Ga3Co4Ni4CuO16 (space group No. 115) was studied in r2SCAN, where its formation enthalpy equals -1.46 eV per atom.

Within r2SCAN, Hf3WC4 (space group R-3m) is found to have a formation enthalpy of -0.79 eV per atom.